DFT results

crystal  system  functional  remark  result
bare InP(111)A(2×2) slab  neutral Si atom on In's site, lateral cell area of 1.80 nm²  HSE06-D3(BJ)//r2SCAN+rVV10  r2SCAN+rVV10 missed its lab check; may include the trapping of the dopant's carrier  segregation energy to the first atomic layer from the fifth (negative values favor segregation) -0.51 eV; ΔE<sub>seg</sub> from the 5th to the 3rd atomic layer (negative favours segregation) -0.36 eV
bare AlN(11-20)  neutral Mg atom on Al's site, lateral cell size 1.07 nm²  HSE06-D3(BJ)//r2SCAN+rVV10  r2SCAN+rVV10 missed its lab check; its electronic state is in doubt  ΔE<sub>seg</sub> from layer 5 to the surface layer (negative = favourable) -1.52 eV; segregation energy from the fifth atomic layer to the second atomic layer (negative if favourable) -0.61 eV; segregation energy from the fifth atomic layer to the fourth atomic layer (negative if favourable) -0.32 eV